Simulation summary

Crystal & Symmetry & Case & Method & Remark & Result \\
\hline
a Si dangling bond (backed by three C) with N in place of the Si near the interface of SiO2 on 4H-SiC(11-20) & - & 0.8 Å into the 4H-SiC from interface 2 & HSE06 & one site in one model & net spin moment (charge state +2) 0.00 μB; length of the N atom's shortest bond, to C (charge state +2) 1.440 Å; intrinsic atomic orbital (IAO) charge of the N atom (charge state +2) 0.09 e \\
monoclinic HfO2 & P21/c & Sn–Sn defect pair (Sn_Hf–Sn_Hf), charge +1, spin 1/2, about C1 symmetry, nucleus: O with 3 Hf at 2.04 to 2.19 Å, 2.65 Å from the atom with the most spin & HSE06 & - & isotropic ¹⁷O hyperfine coupling a -14.6 MHz; axial ¹⁷O hyperfine coupling b (A∥ = a + 2b) -14.5 MHz; quadrupole coupling eQVzz/h of ¹⁷O -1.91 MHz; field-gradient asymmetry η 0.82; net spin on the atom (in its Voronoi cell) 0.084 electrons; net s spin on the atom (in its PAW sphere) 0.002 electrons \\
cyclo[CCCHCHCHCH] adsorbed on Rh(100) & - & - & rev-vdW-DF2 & - & shortest bond from adsorbate C to surface Rh 2.01 Å; longest C-C bond length within the adsorbate 1.43 Å \\
lone Cr adatom at a square-microfaceted A step on Ni(111) & - & - & transition-state theory on r2SCAN+rVV10 with RPBE's prefactor & this method missed its lab check on barriers & rate per path of descending the step by a hop (25 °C) 1300 s⁻¹; rate per path of descending the step by a hop (100 °C) 86000 s⁻¹; rate per path of descending the step by a hop (250 °C) 1.1e+07 s⁻¹; rate per path of descending the step by a hop (400 °C) 1.5e+08 s⁻¹ \\
transition state for gas-phase ligand exchange between SiH3I and BH3 to give SiH4 and BH2I & - & singlet path & ωB97X-D3(BJ) & - & B-I distance (forming bond) 2.32 Å; B-I Mayer bond order (forming bond) 0.74 \\
hydroxylated (-111) face of monoclinic-phase ZrO2 bearing 4.5 bridging OH groups per square nanometer & - & surface Zr atom (bonded to 8 O; 1.9 Å below the adsorbate-free surface's top heavy atom) beside intact adsorbed Si(OEt)4, coverage 0.75 per nm² & HSE06 ΔSCF on r2SCAN+rVV10 geometries & its lab check passed, but had no case like this; its calibration, in a metal, may not carry over; a bond of the surface opens; less sure for a transition metal in a compound & core-level Zr 3d5/2 binding energy (from the vacuum level of the adsorbate-free surface, calibrated to one measured line) 186.33 eV \\
Hf2Si2O5N2 in non-crystalline form & - & reaction Si-N + HBr → Si-Br + H-N of one molecule with one Si-N bond, at one 1.72 Å bond picked as typical, with the attacked Si bonded to 2 O and 2 N, and the leaving N to 3 Si at angles of 109° and 128° to the bond & r2SCAN+rVV10 & a learned potential made the glass; other bonds change too; the molecule splits at another bond first; the attacked bond doesn't fully break & zero-point correction to the reaction energy (from the free gas and the empty glass) 0.17 eV \\
β-Si3N4 & P63/m & Re on Si's site, charge 0, spin 1/2, about Cs symmetry, nucleus: Si with 4 N at 1.69 to 1.74 Å, 3.03 Å from the atom with the most spin, mean of 2 alike & DD-PBE0 on HSE06 geometries & - & net spin on the atom (in its Voronoi cell) 0.007 electrons \\
amorphous Ga-Zn mixed oxide with a molar Ga-to-Zn ratio of 1:1 & - & Ga atom (bonded to 4 O at 1.81 to 1.92 Å), defect-free, quenched sample 5 & LAK on r2SCAN geometries & such values missed their lab check; a learned potential made the glass & quadrupole coupling C_Q of ⁷¹Ga -23.4 MHz \\
reaction Al(acac)(CH3)2* → Al(CH3)2* + acac* on Al/Cu-terminated θ-CuAl2(101) & - & acac: acetylacetonate & harmonic transition-state theory on RPBE//rev-vdW-DF2 & the barrier may be far too high, as the path may not begin at the reactant's lowest pose; DFT didn't follow the whole path; the reactant is unbound in this method, so this means little & log10 of the forward rate constant in s⁻¹ (200 °C) 8.8; log10 of the forward rate constant in s⁻¹ (300 °C) 9.8; log10 of the forward rate constant in s⁻¹ (400 °C) 10.4 \\
α-cristobalite SiO2(101) with 4.9 single silanols per nm² & - & band of the O-H stretch of hydrogen-bonded OH bonded to Si (the higher in wavenumber of 2 such; one mode per cell) at the reacting site after the step Hf-O-H* + ZnEt2 → Hf-O-ZnEt* + C2H6 (earlier: HfCl4 binds at O-H and loses Cl as HCl, then H2O replaces the grafted group's Cl with OH, releasing HCl (three times)), 1.6 nm² cell & r2SCAN+rVV10 & such values missed their lab check in r2SCAN+rVV10; the product may have lower forms & harmonic wavenumber 3493 cm-1; harmonic wavenumber with D in place of H 2549 cm-1 \\
the reaction 3 WO2Cl2(g) + 4 CO(g) → W(s) + 2 WOCl3(g) + 4 CO2(g) & - & - & ωB97M(2) with measured sublimation enthalpies & the same calculation in ωB97M-V missed its lab check & reaction enthalpy at 298 K 0.15 eV \\